First-principles data

Hf3S2Se2Te2 (space group P3m1) by r2SCAN -> density of states N(E) averaged over approximately E_F ± 0.2 eV 0.158 states/eV per atom
MgHgGe2P4 (space group I-4), -2.4% uniaxial strain along [001] by HSE06 -> photon energy at which the absorption coefficient reaches 10 μm⁻¹ 2.673 eV, reflectivity at 589 nm 30.94 %, n(589 nm) 3.502, k at 589 nm 0.123, n(193 nm) 2.028, k at 193 nm 2.498
Mg4Nb2O9 (space group P-3c1) by r2SCAN -> calculated band gap 4.13 eV
MgLaNi2Ga2 (space group P-3m1), +2.4% biaxial strain in the (0001) plane, other dimensions held by PBEsol+DMFT -> largest lasting magnetic moment of any d shell in the paramagnetic regime 0.065 μB, max. d-shell μ_inst 0.975 μB, quasiparticle mass enhancement 1.167